C17H12ClNO5 [P-1]; DFT-HSE06; computed bandgap energy 3.68 eV
Pb8TlCs5 [R-3m]; DFT-r2SCAN; computed bandgap energy 0.25 eV
C8H18I4Si2 [P-1]; DFT-HSE06; computed bandgap energy 3.86 eV
HgTl6Br8 [R-3]; DFT-HSE06; computed bandgap energy 2.63 eV
C14H12AgN3O5 [P-1]; DFT-HSE06; computed bandgap energy 3.35 eV
BiAg2Rb4As [Amm2]; DFT-HSE06; computed bandgap energy 1.56 eV
PtCd2Br8 [C2/m]; r2SCAN+rVV10; computed bandgap energy 1.73 eV
Ga3Ir4TiY2 [P-4m2]; DFT-r2SCAN; computed bandgap energy 0.00 eV
C17H17BrClNO3 [P-1]; DFT-HSE06; computed bandgap energy 3.73 eV
ZrGaTe [P4/nmm]; DFT-HSE06; computed bandgap energy 0.00 eV
Cs3Ge2I7 [I4/mmm]; r2SCAN+rVV10; computed bandgap energy 0.93 eV
Ca2AuGa7 [P4mm]; DFT-r2SCAN; computed bandgap energy 0.00 eV
CdGeAsP [I212121]; DFT-HSE06; computed bandgap energy 1.06 eV
Fe5Mn7Sc [Cm]; DFT-r2SCAN; computed bandgap energy 0.00 eV
Rb3La2ScTe6 [C2/m]; r2SCAN+rVV10; computed bandgap energy 1.66 eV
IrInCl6 [C2]; r2SCAN+rVV10; computed bandgap energy 2.50 eV